Calculated properties

r²SCAN+rVV10 predicts that SrTe3 (space group Pnma) has a mean Bader charge (Sr) of 1.47 e and a mean Bader charge (Te) of -0.49 e.

r2SCAN meta-GGA predicts that orthorhombic Y$_{5}$Pt$_{4}$ (space group Pnma) has a formation energy of -1.23 eV per atom.

r2SCAN meta-GGA gives tetragonal Ti$_{2}$TaSn (space group P4/mmm) (remark: metallic, and in good metals electrons carry most of the heat) an electronic thermal conductivity by Wiedemann Franz at 300 K of 25 W/(m K), a bulk over shear modulus of 2.13, a longitudinal sound speed of 4.99 km/s, a transverse sound speed of 2.68 km/s, a mean sound speed of 3.00 km/s, a Debye temperature of 340 K and a minimum lattice thermal conductivity of 0.84 W/(m K).

HSE06 hybrid DFT gives hexagonal MgO (space group P6$_{3}$/mmc) a calculated least direct gap of 6.02 eV and a calculated band gap with spin-orbit coupling of 6.01 eV. As measured, MgO (magnesia, Fm-3m) has a band gap of 7.8 eV. As measured, MgO (rock-salt, Fm-3m) has a band gap of 7.8 eV (approximate).

r²SCAN+rVV10 predicts that orthorhombic CdIn$_{2}$Cl$_{4}$ (space group Pbam) has a distance to the next valence band of 0.50 eV.

r²SCAN+U predicts that triclinic KNi(SeO$_{4}$)$_{2}$ (space group P$\bar{1}$) has an electron mass (at 7° from the normal to the bc plane) of 14 m_e and an electron mass (at 8° from b) of 35 m_e.

r²SCAN+rVV10 predicts that SrAl2Sb2 (space group R-3m) has a bulk modulus of 49 GPa.

r²SCAN+U predicts that tetragonal K$_{2}$RaU$_{2}$O$_{7}$ (space group I4/mmm) has a largest spin moment within a sphere of 0.85 μB.

r2SCAN meta-GGA predicts that RbK₂GdTa₂O₈ (space group P3̄m1) has a hole mass (in the ab plane) of 6.7 m_e and a hole mass (along c) of 6.0 m_e.

r2SCAN meta-GGA gives hexagonal YScGa$_{6}$ (space group P$\bar{6}$m2) a reflectance (450 nm) of 65 %, a reflectance (550 nm) of 67 %, a reflectance (633 nm) of 65 % and a reflectance (650 nm) of 64 %.

r2SCAN meta-GGA gives orthorhombic HfCrAl (space group Imma) a volume of 17.0 Å³ per atom.

r2SCAN meta-GGA predicts that tetragonal ordered MnFe$_{2}$Ge$_{0.5}$Si$_{0.5}$ (space group P$\bar{4}$m2) has an interband ε2 (0.5 eV) of 52, an interband ε2 (0.75 eV) of 29, an interband ε2 (1 eV) of 26, an interband ε2 (1.25 eV) of 23, an interband ε2 (1.5 eV) of 22 and an interband ε2 (2 eV) of 18.

r²SCAN+rVV10 gives monoclinic AuAsSe (space group Cm) an absorption of a small sphere in water (400 to 700 nm) of 14 μm²/μm³ and an absorption of a small sphere in water (700 to 1350 nm) of 3.6 μm²/μm³.

r2SCAN meta-GGA predicts that orthorhombic LuZn$_{3}$ (space group Pnma) has a volume of 17.1 Å³ per atom.

r2SCAN meta-GGA gives Zr4Co3Ru (space group Pmmm) a states at the Fermi level per eV per atom of its element (Zr 4d) of 0.69, a states at the Fermi level per eV per atom of its element (Co 3d) of 0.24 and a states at the Fermi level per eV per atom of its element (Ru 4d) of 0.24.

r2SCAN meta-GGA predicts that cubic NbVMn$_{2}$ (space group Fm$\bar{3}$m) has a magnetisation of 0.23 T and a spin polarisation at Fermi level of 22 %.

r²SCAN+rVV10 predicts that monoclinic KLiNbBr$_{6}$ (space group C2/c) has an energy above hull of 47 meV/atom, a cohesive energy of 3.40 eV/atom and a density of 3.65 g/cm³.

r²SCAN+U gives CoPa4O10 (space group I4/m) a site moments (Co) of 2.68 μB and a site moments (Pa) of -0.37 μB.

r²SCAN+U shifted to the HSE06 gap gives cubic K$_{2}$ZnCoF$_{6}$ (space group Fm$\bar{3}$m) an onset of direct absorption at 10 per μm of 7.41 eV, a direct absorption at 589 nm of 0.00 per μm and an efficiency of an ideal solar cell 0.5 μm thick by direct absorption of 0.0 %.

r²SCAN+rVV10 gives C22H15NOS (space group P-1) an energy above hull of 206 meV/atom, a cohesive energy of 5.38 eV/atom and a density of 1.46 g/cm³.

r2SCAN meta-GGA predicts that orthorhombic Ca$_{2}$Co$_{2}$Ir$_{3}$B$_{4}$ (space group Fmmm) has a colour CIELAB (L*) of 75, a colour CIELAB (a*) of 1, a colour CIELAB (b*) of 2 and a colour CIELAB (C*) of 2.

r2SCAN meta-GGA gives triclinic Cu$_{9}$(PO$_{4}$)$_{8}$ (space group P$\bar{1}$) a nearest neighbours (P–O) of 1.50 Å and a nearest neighbours (Cu–O) of 1.82 Å.

r²SCAN+rVV10 predicts that trigonal TlAgReCl$_{6}$ (space group P$\bar{3}$1c) has a calculated least direct gap of 1.68 eV and a calculated band gap with spin-orbit coupling of 1.44 eV.

r²SCAN+rVV10 shifted to the HSE06 gap predicts that trigonal LaCuSe$_{2}$ (space group P3m1) has a refractive index at long wavelengths of 2.78, an electronic permittivity of 7.72, a refractive index at 589 nm of 3.14, a birefringence at long wavelengths of 0.010, a birefringence at 589 nm of 0.002 and an onset of direct absorption at 1 per μm of 2.53 eV.

r2SCAN meta-GGA predicts that orthorhombic La$_{3}$PdPt$_{3}$ (space group Imm2) has a mean interband ε2 from 800 to 2500 nm of 23.

r²SCAN+U gives monoclinic Co$_{4}$InO$_{8}$ (space group C2/m) an electron density of states mass of 5.8 m_e, an effective density of conduction states at 300 K of 3.5e+20 per cm³, a distance to the next conduction band of its spin of 0.24 eV, a hole mass of 3.1 m_e, a hole density of states mass of 3.9 m_e and an effective density of valence states at 300 K of 1.9e+20 per cm³.

r2SCAN meta-GGA predicts that Nb4NiRh4 (space group I4/mmm) has a quadrupole coupling size (Ni) of 1.41 MHz, a highest NQR line (Ni) of 0.705 MHz, a field gradient Vzz (Rh) of -4.24 ×10²¹ V/m² and a field gradient's asymmetry (Rh) of 0.30.

r2SCAN meta-GGA predicts that tetragonal ScIr$_{2}$Zn (space group P4/mmm) has a field gradient Vzz (Sc) of -1.45 ×10²¹ V/m², a field gradient's asymmetry (Sc) of 0.00, a quadrupole coupling size (Sc) of 7.69 MHz, a highest NQR line (Sc) of 1.65 MHz, a field gradient Vzz (Zn) of -0.91 ×10²¹ V/m² and a field gradient's asymmetry (Zn) of 0.00.

r2SCAN meta-GGA gives LaMnGe3 (space group P63/mmc) an electrons per atom (filled shells, Ge 4s) of 1.4, a band centre from the Fermi level (filled shells, Ge 4s) of -8.76 eV, an electrons per atom (filled shells, Ge 4p) of 2.8 and a band centre from the Fermi level (filled shells, Ge 4p) of -3.22 eV.

r²SCAN+rVV10 predicts that monoclinic ordered Rb$_{0.5}$K$_{1.5}$InCl$_{3}$ (space group C2/m) has a hole mass (at 27° from c) of 11 m_e, a hole mass (along b) of 11 m_e and a hole mass (at 14° from [101]) of 16 m_e.

r²SCAN+rVV10 predicts that monoclinic Tl$_{2}$CeSmS$_{4}$ (space group P2/m) has a volume of 27.5 Å³ per atom.

r²SCAN+rVV10 predicts that Sr5In2Bi6 (space group Pbam) has a mean Bader charge (Sr) of 1.38 e, a mean Bader charge (In) of 0.15 e and a mean Bader charge (Bi) of -1.20 e.